Simulation summary

Task: estimate the r²SCAN with HSE06 band edges result for an aluminum-on-hafnium substitution in HfZr3O8 (P1, no. 1) (in the growth that favours it most).
Answer: formation energy at the VBM for charge state +1 1.33 eV, formation energy at the VBM for charge state 0 2.64 eV and formation energy at the VBM for charge state -1 3.75 eV

Q: What does r²SCAN+rVV10 with HSE06 band edges give for a sulfur-on-oxygen substitution in WO(P2O7) (C2/m, no. 12) (site 4i at 0.01 0 0.76, in the growth that favours it most)?
A: The formation energy at the VBM for charge state +1 is -0.67 eV and the formation energy at the VBM for charge state 0 is 0.65 eV.